First-principles data

Compound & Space group & System & Theory & Result & observed \\
\hline
BeP$_{2}$ & P2$_{1}$/c & - & r²SCAN & ρ 2.41 g/cm^3; energy of cohesion 3.88 eV per atom & BeP2 (phase not stated): density 2.49 g/cm³ \\
NaCoGe$_{2}$O$_{6}$ & Cm & temperature: 300 & r²SCAN & lattice thermal conductivity along the c axis at 300 K (BTE, r2SCAN) 2.27 W m⁻¹ K⁻¹ & - \\
Ca2SnGeTe4 & Imma & - & r2SCAN+rVV10 & net magnetic moment μ 0.00 μ_B/atom & - \\
(11$\bar{2}$0) Mo$_{5}$Ru surface & P$\bar{3}$m1 & - & r2SCAN+rVV10 & WF 4.72 eV & - \\